Computed values

Compound, Space group, Case, Method, Average DOS within approximately ±0.4 eV of the Fermi level [states/eV per atom]
La2PtAu3Al4, P-4m2, "neutral La vacancy, 30-atom cell", HSE06 hybrid DFT, 0.440
tetragonal CuHf2Bi3, P-4m2, "neutral bismuth self-interstitial, 24-atom supercell", r2SCAN+SOC, 0.406